Computed values

Crystal, Symmetry, Case, Theory, Remark, Result
ReMoS2Te2, #44, "(110) slab, film 5.0 angstroms in thickness", vdW-DF-cx, -, DOS within ~0.2 eV of E_F 0.348 states/eV per atom
4H-NbSe2, P-6m2, "Cl substituting for Se (site 1 of 4), 1 in 24", rev-vdW-DF2, -, DOS within ~0.4 eV of E_F 0.728 states/eV per atom
SrIrRh2In4, C2/m, -, r²SCAN, -, unit-cell edge length a 7.790 Å; b-axis lattice constant 4.493 Å; c 10.19 Å; volumetric mass density 9.101 g/cm³; average nearest-neighbor distance ⟨d_NN⟩ 2.823 Å; mean interatomic distance between strontium and its 6 nearest neighbouring atoms 3.372 Å
Au2Na4AsSb, #38, "neutral missing arsenic atom, supercell size: 32 atoms", r²SCAN, -, displacement d_max of the most displaced host atom 0.171 Å
Ba-Ca-Zn compound Ba4CaZn, -, "slab cut parallel to the (101) plane, thickness: approx. 8 Å, indexing: ordered cell, substitution: Sr for outermost Ba", GGA-PBEsol, doubtful, height difference Δz between the highest and lowest atoms 7.695 Å; distance from a substituted site to the nearest host atom in the film 3.848 Å
titanium platinum silicide Ti3Pt4Si4, #12, "tin substituting for silicon (next to 6 Pt and 3 Ti), 1 out of 12", optPBE-vdW, -, DOS within ~0.4 eV of E_F 0.577 states/eV per atom
Zr-In-Al compound ZrInAl2, #119, "neutral missing zirconium atom, 36-atom supercell, elemental reference states", PET-OMat-S (machine-learned potential), -, formation energy E_f 2.6 eV
La4Ga3Sn, Pmm2, -, r²SCAN, -, unit-cell edge length a 4.302 Å; b-axis lattice constant 4.676 Å; c 11.65 Å
LaRu2In2B, P4/mmm, "neutral He interstitial, 24-atom cell, from the pure elements", vdW-DF3-opt2, doubtful: it includes the strain energy of another functional's geometry, formation energy E_f 1.8 eV
AuTlThSeS2, #63, -, GGA-PBEsol, doubtful, average electron effective mass 0.50 mₑ
Zr5Si3N, #193, "molybdenum substituting for zirconium (8-fold site), 1 out of 20", r2SCAN+D3(BJ), -, substitution energy 0.3 eV
La4B2N5, #12, -, SevenNet-l3i5 (machine-learned potential), -, formation energy per atom -1.4 eV per atom
Sn3Si6C, #44, "(010) slab, film 5.9 angstroms in thickness", PET-MAD-S 1.6 (machine-learned potential), -, E_surf 1.1 J/m^2
Pb4SSe3, #123, "arsenic substituting for selenium (site 2 of 2), 1 out of 12", SevenNet-l3i5 (machine-learned potential), -, substitution energy 1.1 eV
Ag2Cu2Al, P3m1, "neutral Ag vacancy (next to 6 Ag and 6 Cu), 40-atom cell", r2SCAN+SOC, -, DOS within ~0.4 eV of E_F 0.272 states/eV per atom
Mn-Cu-Ga compound MnCu2Ga, #123, "neutral manganese antisite on the copper site, supercell size: 32 atoms", optPBE-vdW, -, DOS within ~0.4 eV of E_F 0.526 states/eV per atom; DOS spin polarization near E_F -4.37 %; M_tot per cell 3.588 Bohr magnetons; max. atomic spin moment m_s 3.097 Bohr magnetons
copper manganese gallium selenide Cu2MnGaSe4, #121, "neutral missing manganese atom, supercell size: 32 atoms", GGA-PBEsol, -, DOS within ~0.4 eV of E_F 0.497 states/eV per atom; DOS spin polarization near E_F 33.04 %; M_tot per cell 10.27 Bohr magnetons; max. atomic spin moment m_s 3.827 Bohr magnetons
zirconium chromium germanide ZrCrGe, #189, -, GGA-PBEsol, without LO-TO splitting, highest optical phonon frequency at Γ 303 cm^-1
ZnCd3S2Te2, #6, "neutral missing cadmium atom (site 1 of 3), 32-atom supercell, elemental reference states", optPBE-vdW, doubtful: it includes the strain energy of another functional's geometry, formation energy E_f 2.7 eV
Ti-Nb-Co compound Ti3NbCo8, #8, "zirconium substituting for titanium (next to 12 Co and 4 Ti), 1 out of 9", PET-OMAD-S (machine-learned potential), -, substitution energy 0.0 eV
Ti-Rh compound TiRh2, -, "slab cut parallel to the (010) plane, ca. 12 Å thick", HSE03, -, electron work function 4.9 eV
Ba-Sc-Au compound BaScAu, #129, "(100) slab, film 14.5 angstroms in thickness", rev-vdW-DF2, -, electron work function 2.7 eV
scandium silver telluride ScAgTe2, #164, "selenium substituting for tellurium, 25% Se substitution", GGA-PBEsol, -, calculated highest occupied to lowest unoccupied eigenvalue gap 0.000 eV
titanium cobalt silicide TiCoSi, #189, -, HSE, -, DOS within ~0.4 eV of E_F 0.331 states/eV per atom
Ti5Se3S, #8, -, TM, -, calculated bandgap 0.0 eV
KSbF6, Fm-3m, "(001) surface, 13.6 Å film", HSE06@PBE, -, VBM depth below vacuum 11.5 eV
Ti2ZrGeO8, #35, "neutral missing titanium atom (site 1 of 2), 48-atom supercell, elemental reference states", GGA-PBEsol, -, formation energy E_f 14.9 eV
tantalum tungsten tin sulfide TaW2SnS8, -, "phosphorus substituting for sulfur (next to 3 W) in a sheet, 1 out of 32", GGA-PBEsol, -, electron work function 5.8 eV
beryllium zinc sulfide BeZnS2, #122, "(110) slab, film 7.2 angstroms in thickness", HSE, -, E_surf 0.5 J/m^2
Fr2PoCl4Br2, #139, "neutral missing bromine atom, supercell size: 36 atoms", r²SCAN, -, average displacement of first-nearest-neighbor atoms away from the defect site -0.184 Å; displacement d_max of the most displaced host atom 0.184 Å
scandium indium telluride ScInTe2, #160, "arsenic substituting for tellurium (site 1 of 2), 1 out of 14", r²SCAN, -, unit-cell edge length a 4.175 Å; c 24.27 Å; avg. dopant–NN distance (3 neighbors) 2.747 Å; volumetric strain based on volume per atom -1.954 %
SrGa6, P4/mmm, "neutral H interstitial, 28-atom cell, Sr-rich", r2SCAN+SOC, -, formation energy E_f 1.7 eV